Calculated properties

1. monoclinic AgGe₃Te₄ (Pm), neutral vacancy on the germanium sublattice: r2SCAN+rVV10 change in net magnetic moment per vacancy 0.00 μ_B
2. rhombohedral Pd₃InSnSe₂ (R3̄m): r2SCAN+rVV10 mean atomic volume 19.6 Å3/atom
3. Sc3Hf2Si4 (P41212): r2SCAN meta-GGA mass density 6.04 g/cm^3, energy relative to competing phases 26 meV atom⁻¹, cohesion energy 5.66 eV atom⁻¹, N(EF) 0.61 per eV per atom
4. trigonal LaHfSbO₆ (P312): r2SCAN meta-GGA bulk elastic modulus 139 GPa